Simulation summary

r2SCAN+rVV10 with HSE06 band edges predicts that a BeS(110)/InAs(110) junction has a valence band discontinuity ΔEv (positive if higher in BeS) of -1.69 eV and a conduction band discontinuity ΔEc (positive if higher in BeS) of 2.10 eV.